Y4FeAs4O (space group Cm) by r2SCAN+rVV10 -> volume per atom 21.2 Å3/atom
Rb2HfW3O12 (space group R-3m) by r2SCAN+rVV10 -> net spin moment 0.00 μB per atom